Computed values

compound  symmetry  case  method  remark  highest-frequency Γ mode without LO–TO splitting [cm^-1]
AgLuFr2Br6  Fm-3m  -  r2SCAN meta-GGA  without LO-TO splitting  183
GeS2  I-42d  -  rev-vdW-DF2  doubtful: it relaxed to a cell whose proportions differ from the given one's by over 8%; without LO-TO splitting  380
B5N2P2As  I-4m2  at 5 GPa  DFT (PBEsol)  without LO-TO splitting  935
B3AlP3As  Amm2  at 1.5 GPa  DFT (PBEsol)  without LO-TO splitting  697